Simulation summary

r2SCAN+rVV10 gives a (11-2) slab of Mn(SCN)2 in C2/m a surface energy σ of 0.23 J/m².

r2SCAN+rVV10 gives a (130) slab of Cd3Al2Si3P8 in Pc (remark: may be polar) a surface energy σ of 0.91 J/m².

r2SCAN+rVV10 predicts that a (001) slab of Cs6TaO4 in C2221 (remark: perhaps lowered by a distortion) has a surface energy σ of 0.10 J/m².

r²SCAN gives the (0001) surface of Zr30BeIn4CBi18 in P31m a surface energy σ of 1.02 J/m².

r²SCAN gives the (0001) surface of Zr30In5BBi18 in P-31m a surface energy σ of 1.07 J/m².

r²SCAN predicts that the (114) surface of SrCu9Si4 in I4/mcm has a surface energy σ of 1.45 J/m².

r²SCAN predicts that a (10-1) slab of LuTa5C6 in C2/m has a surface energy σ of 1.66 J/m².

r²SCAN predicts that a (0001) slab of Ni3Pt2Ga10 in R-3m (spin polarization neglected) has a surface energy σ of 1.00 J/m².